Calculations on trigonal TiSnGeO6 in P-31c, #163 with r²SCAN yield a field gradient Vzz (Ge) of 0.63 ×10²¹ V/m², a field gradient's asymmetry (Ge) of 0.00, a quadrupole coupling size (Ge) of 2.99 MHz, a highest NQR line (Ge) of 0.499 MHz, a field gradient Vzz (O) of 8.56 ×10²¹ V/m² and a field gradient's asymmetry (O) of 0.89.
With r²SCAN, we obtain for monoclinic KNaTl2O2 in Cm, #8 a field gradient Vzz (K) of -1.37 ×10²¹ V/m², a field gradient's asymmetry (K) of 0.22, a quadrupole coupling size (K) of 2.00 MHz, a highest NQR line (K) of 1.01 MHz, a field gradient Vzz (Na) of 1.35 ×10²¹ V/m² and a field gradient's asymmetry (Na) of 0.07.
With r²SCAN, we obtain for Ta14NbV in Cmmm a field gradient Vzz (Nb) of -1.36 ×10²¹ V/m², a field gradient's asymmetry (Nb) of 0.45, a quadrupole coupling size (Nb) of 10.5 MHz and a highest NQR line (Nb) of 1.72 MHz.
With r²SCAN, we obtain for monoclinic VCrSi4 in C2/m, #12 a field gradient Vzz (V) of -3.35 ×10²¹ V/m², a field gradient's asymmetry (V) of 0.48, a quadrupole coupling size (V) of 4.22 MHz, a highest NQR line (V) of 0.882 MHz, a field gradient Vzz (Cr) of -3.15 ×10²¹ V/m² and a field gradient's asymmetry (Cr) of 0.30.
Calculations on rhombohedral BaLa2Rh9 in R-3m, #166 with r²SCAN yield a field gradient Vzz (Ba) of 8.43 ×10²¹ V/m², a field gradient's asymmetry (Ba) of 0.00, a quadrupole coupling size (Ba) of 48.1 MHz, a highest NQR line (Ba) of 24.1 MHz, a field gradient Vzz (La) of 3.35 ×10²¹ V/m² and a field gradient's asymmetry (La) of 0.00.
Calculations on triclinic ScZrV2O6 in P1, #1 with r²SCAN+U yield a field gradient Vzz (Sc) of 2.39 ×10²¹ V/m², a field gradient's asymmetry (Sc) of 0.25, a quadrupole coupling size (Sc) of 12.7 MHz, a highest NQR line (Sc) of 2.70 MHz, a field gradient Vzz (Zr) of 4.24 ×10²¹ V/m² and a field gradient's asymmetry (Zr) of 0.24.
With r²SCAN+rVV10, we obtain for trigonal molybdenum sulfoselenide in P-3m1, #164 a field gradient Vzz (S) of -5.54 ×10²¹ V/m², a field gradient's asymmetry (S) of 0.00, a quadrupole coupling size (S) of 9.30 MHz and a highest NQR line (S) of 4.65 MHz.
Calculations on Mn2InCr3Se8 in R-3m with r²SCAN yield a field gradient Vzz (Mn) of -0.80 ×10²¹ V/m², a field gradient's asymmetry (Mn) of 0.00, a quadrupole coupling size (Mn) of 6.39 MHz, a highest NQR line (Mn) of 1.92 MHz, a field gradient Vzz (In) of -2.24 ×10²¹ V/m² and a field gradient's asymmetry (In) of 0.00.
With r²SCAN, we obtain for hexagonal La3Ge5 in P-62c, #190 a field gradient Vzz (La) of 1.96 ×10²¹ V/m², a field gradient's asymmetry (La) of 0.32, a quadrupole coupling size (La) of 9.76 MHz and a highest NQR line (La) of 2.07 MHz.
With r²SCAN, we obtain for tetragonal Fe3Ni in P4/mmm, #123 a field gradient Vzz (Ni) of -1.66 ×10²¹ V/m², a field gradient's asymmetry (Ni) of 0.00, a quadrupole coupling size (Ni) of 6.52 MHz and a highest NQR line (Ni) of 3.26 MHz.
With r²SCAN, we obtain for Ca3NiCu2Al6 in R-3m a field gradient Vzz (Ni) of 2.52 ×10²¹ V/m², a field gradient's asymmetry (Ni) of 0.00, a quadrupole coupling size (Ni) of 9.87 MHz, a highest NQR line (Ni) of 4.93 MHz, a field gradient Vzz (Cu) of -0.60 ×10²¹ V/m² and a field gradient's asymmetry (Cu) of 0.00.
With r²SCAN, we obtain for tetragonal LaMgCuSi2 in I-4m2, #119 a field gradient Vzz (La) of 6.42 ×10²¹ V/m², a field gradient's asymmetry (La) of 0.00, a quadrupole coupling size (La) of 32.0 MHz, a highest NQR line (La) of 6.85 MHz, a field gradient Vzz (Mg) of -0.84 ×10²¹ V/m² and a field gradient's asymmetry (Mg) of 0.00.
With r²SCAN+rVV10, we obtain for tetragonal Al2SbP in I-42d, #122 a field gradient Vzz (Al) of -0.62 ×10²¹ V/m², a field gradient's asymmetry (Al) of 0.46, a quadrupole coupling size (Al) of 2.19 MHz, a highest NQR line (Al) of 0.631 MHz, a field gradient Vzz (Sb) of -1.63 ×10²¹ V/m² and a field gradient's asymmetry (Sb) of 0.00.
With r²SCAN, we obtain for hexagonal Ba5Re3O15Cl in P63cm, #185 a field gradient Vzz (Re) of 44.0 ×10²¹ V/m², a field gradient's asymmetry (Re) of 0.00, a quadrupole coupling size (Re) of 2065 MHz, a highest NQR line (Re) of 619 MHz, a field gradient Vzz (Cl) of 0.08 ×10²¹ V/m² and a field gradient's asymmetry (Cl) of 0.00.
With r²SCAN, we obtain for tetragonal Nb2NiPt9 in P4/mmm, #123 a field gradient Vzz (Nb) of -0.03 ×10²¹ V/m², a field gradient Vzz (Ni) of -11.9 ×10²¹ V/m², a field gradient's asymmetry (Ni) of 0.02, a quadrupole coupling size (Ni) of 46.6 MHz and a highest NQR line (Ni) of 23.3 MHz.
With r²SCAN, we obtain for rhombohedral Cu4InP10 in R3m, #160 a field gradient Vzz (In) of -5.37 ×10²¹ V/m², a field gradient's asymmetry (In) of 0.00, a quadrupole coupling size (In) of 100 MHz and a highest NQR line (In) of 16.7 MHz.